Calculated properties

[DFT-HSE06] silicon, In on a lattice site adjacent to interstitial Cr (In_Si–Cr_i), net spin moment: 4 μB for charge +1, 5 μB for charge 0: ΔQ in the one-dimensional configuration coordinate diagram (+1/0) = 1.62 amu^½ Å, largest atom displacement on changing charge state, +1/0 = 0.10 Å